When gaseous RuI2(CO)2 (name: dicarbonyldiiodoruthenium) is calculated with ωB97X-D3(BJ), the Ru–I distance (center to ligand) is 2.560 Å, the Ru–C distance (center to ligand) is 1.814 Å, the C–Ru–C interatomic angle is 89 °, the θ(C–Ru–I) is 98 ° and the I–Ru–I interatomic angle is 157 °.